[DFT-r2SCAN] MnFr3H6 (Fm-3m, No. 225): EFG V_zz (Mn) = 0.00 ×10²¹ V/m², EFG V_zz (H) = 0.60 ×10²¹ V/m², η of the EFG at H = 0.00, magnitude of e²qQ/h at the H site = 0.041 MHz, highest-frequency H NQR line = 0.031 MHz
[r²SCAN+rVV10] SnInF3 (Cmc2_1, No. 36): EFG V_zz (In) = -9.17 ×10²¹ V/m², η of the EFG at In = 0.20, magnitude of e²qQ/h at the In site = 171 MHz, highest-frequency In NQR line = 28.5 MHz, EFG V_zz (Sn) = -18.7 ×10²¹ V/m², η of the EFG at Sn = 0.53
[DFT-r2SCAN] Ag2ScCa (P4/mmm, No. 123): EFG V_zz (Ca) = -1.95 ×10²¹ V/m², η of the EFG at Ca = 0.00, magnitude of e²qQ/h at the Ca site = 1.92 MHz, highest-frequency Ca NQR line = 0.411 MHz, EFG V_zz (Sc) = 0.96 ×10²¹ V/m², η of the EFG at Sc = 0.00
[DFT-r2SCAN] MgEu2H6 (P-3m1, No. 164): EFG V_zz (Eu) = -9.90 ×10²¹ V/m², η of the EFG at Eu = 0.00, magnitude of e²qQ/h at the Eu site = 216 MHz, highest-frequency Eu NQR line = 64.9 MHz, EFG V_zz (Mg) = 1.12 ×10²¹ V/m², η of the EFG at Mg = 0.00
[DFT-r2SCAN] SnY8Ge5 (I-4, No. 82): EFG V_zz (Sn) = 7.57 ×10²¹ V/m², η of the EFG at Sn = 0.00
[DFT-r2SCAN] Pt3NiGe2 (Ibam, No. 72): EFG V_zz (Ni) = -2.13 ×10²¹ V/m², η of the EFG at Ni = 0.29, magnitude of e²qQ/h at the Ni site = 8.34 MHz, highest-frequency Ni NQR line = 4.23 MHz, EFG V_zz (Ge) = -7.31 ×10²¹ V/m², η of the EFG at Ge = 0.43
[DFT-r2SCAN] Ir2Nb2Y (I4/mmm, No. 139): EFG V_zz (Y) = 1.58 ×10²¹ V/m², η of the EFG at Y = 0.00, EFG V_zz (Nb) = 6.23 ×10²¹ V/m², η of the EFG at Nb = 0.00, magnitude of e²qQ/h at the Nb site = 48.2 MHz, highest-frequency Nb NQR line = 8.03 MHz
[DFT-r2SCAN] TaHfN2 (Pbcm, No. 57): EFG V_zz (Hf) = -4.07 ×10²¹ V/m², η of the EFG at Hf = 0.37, magnitude of e²qQ/h at the Hf site = 331 MHz, highest-frequency Hf NQR line = 70.0 MHz, EFG V_zz (Ta) = -4.82 ×10²¹ V/m², η of the EFG at Ta = 0.44